Simulation summary

| compound | space group | case | theory | result |
|---|---|---|---|---|
| AlBAs2 | P-4m2 | -0.75% biaxial strain in the (001) plane | HSE06 hybrid DFT | lattice parameter a 3.625 Å; c lattice constant 10.82 Å; mass density 4.384 g/cm^3; average nearest-neighbour interatomic distance 2.233 Å; shortest B–X distance (X in the first shell) 2.145 Å; longest B bond length in the first coordination shell 2.146 Å |
| NiCu2Si | #139 | - | r2SCAN meta-GGA | lattice parameter a 3.439 Å; c lattice constant 7.526 Å; mass density 7.979 g/cm^3; average nearest-neighbour interatomic distance 2.432 Å |
| MoSnO2 | #12 | - | rVV10 | lattice parameter a 5.166 Å; unit cell dimension b 3.326 Å; c lattice constant 7.184 Å; mass density 6.772 g/cm^3; average nearest-neighbour interatomic distance 2.207 Å; ∠(a, c) of the conventional cell 101.5 ° |
| Cd4SSe2Te | #121 | - | r2SCAN meta-GGA | lattice parameter a 6.177 Å; c lattice constant 12.32 Å; mass density 5.421 g/cm^3; average nearest-neighbour interatomic distance 2.616 Å; mean separation ⟨d⟩ between cadmium and its 4 closest neighbors 2.675 Å |